| crystal | space group | functional | ε′(633 nm) | ε″(633 nm) |
|---|---|---|---|---|
| TiTa2W2Mo4 | C2/m | DFT (r2SCAN) | -1.0 | 26 |
| AsSn₅Te₄ | I4/mmm, No. 139 | r2SCAN+rVV10 | -29 | 49 |
| rhodium silicide RhSi₄ | P3₁21, No. 152 | DFT (r2SCAN) | 23 | 22 |
| intermetallic LaRh₂Sn | Pmmn, No. 59 | DFT (r2SCAN) | -2.3 | 19 |
| intermetallic Y₅Sc₄ | I4/mmm, No. 139 | DFT (r2SCAN) | -3.8 | 16 |
| Cu₂Ga₂PdPtTi₂ | P4̄m2, No. 115 | DFT (r2SCAN) | 4.1 | 17 |
| neodymium platinum germanide NdPt₂Ge₂ | P4/nmm, No. 129 | DFT (r2SCAN) | -4.6 | 12 |
| intermetallic Au₄Zn₂Ga | Cmcm, No. 63 | DFT (r2SCAN) | -21 | 21 |